DFT results

HfSSe₃Sn in P3m1, no. 156 by PBE+D3(BJ) (remark: doubtful: the gap is so narrow that the bands may be inverted) → hole effective mass (harmonic mean over directions) 0.268 m_0
Al₂HfO₆Sr in P4/mmm, no. 123 by r2SCAN → hole effective mass (harmonic mean over directions) 0.852 m_0
GeO₃Ti in Amm2, no. 38 by r2SCAN → hole effective mass (harmonic mean over directions) 0.695 m_0
C₂SiZr in P3m1, no. 156 by PBEsol → hole effective mass (harmonic mean over directions) 0.478 m_0
Al₂CS in R3m, no. 160 by r2SCAN+D3(BJ) → hole effective mass (harmonic mean over directions) 0.504 m_0
LiAsO₃ (lithium metaarsenate) in R-3c, no. 167, (0001) biaxial strain, ε = +1.5% by PBEsol (remark: doubtful) → hole effective mass (harmonic mean over directions) 1.486 m_0
O₇Pb₃Sn₂ in Cmcm, no. 63 by PBEsol (remark: doubtful) → hole effective mass (harmonic mean over directions) 2.219 m_0
AlGaO₃ in Cm, no. 8, (001) biaxial strain, ε = -1% by PBEsol (remark: doubtful) → hole effective mass (harmonic mean over directions) 3.229 m_0
F₂LiRb in C2/c, no. 15, ε_[100] = -1%, uniaxial by PBE (remark: doubtful) → hole effective mass (harmonic mean over directions) 8.225 m_0
InAl4P2As3 in R3m, -1% uniaxial strain along [0001] by PBEsol → hole effective mass (harmonic mean over directions) 0.259 m_0, strain energy 0.911 meV/atom, longitudinal stress in uniaxial tension (+) or compression (−) -1.257 GPa
HfO₆SiSr₂ in Fm-3m, no. 225 by r2SCAN (remark: doubtful) → hole effective mass (harmonic mean over directions) 1.166 m_0
BiLaMnO in P4/nmm, no. 129, pressurized to 4 GPa by r2SCAN → hole effective mass (harmonic mean over directions) 0.362 m_0, largest single-site spin moment (m_max) 4.086 μB
B₂InN₇Sc₄ in Cm, no. 8 by PBE → hole effective mass (harmonic mean over directions) 0.612 m_0
GeO₄Ti in Cmmm, no. 65 by PBEsol → hole effective mass (harmonic mean over directions) 1.641 m_0
HfO₆Sr₂Zr in P2₁/c, no. 14, (001) biaxial strain, ε = +2.4% by LDA (remark: doubtful) → hole effective mass (harmonic mean over directions) 7.888 m_0
SiO₂ (silica) in I4/mmm, no. 139, (001) biaxial strain, ε = +1.5% by GLLB-SC (remark: doubtful) → hole effective mass (harmonic mean over directions) 1.816 m_0